Relaxed structures from a DFT study of the gas-phase protolysis Pt(CH3)3Cp + N2H4 → Pt(NH2NH)(CH3)3 + CpH

They can include metastable forms and fragments. Learned potentials proposed many of the starting structures.

The products' complex (8 C, 18 H, 2 N and 1 Pt atoms, singlet), relaxed in ωB97X-D3(BJ):
29
pbc="F F F"
Pt 0.107 0.414 -0.577
C 1.132 1.603 -1.865
H 1.666 2.392 -1.313
H 1.865 0.993 -2.42
H 0.462 2.075 -2.595
C -0.99 2.086 -0.118
H -2.073 1.896 -0.182
H -0.746 2.414 0.906
H -0.759 2.91 -0.808
C -1.325 0.085 -2.048
H -2.318 -0.111 -1.604
H -1.441 0.953 -2.715
H -1.06 -0.785 -2.676
C -0.395 -0.597 2.543
H -1.055 -0.654 3.428
C 0.352 -1.885 2.342
H 1.099 -2.266 3.041
C -0.028 -2.464 1.185
H 0.329 -3.416 0.784
C -1.012 -1.595 0.511
H -1.595 -1.885 -0.363
C -1.225 -0.484 1.289
H -2.053 0.214 1.178
N 1.828 0.197 0.603
H 2.537 0.888 0.366
H 0.291 0.252 2.686
N 1.88 -0.807 -0.435
H 1.907 -1.734 -0.026
H 2.618 -0.688 -1.12
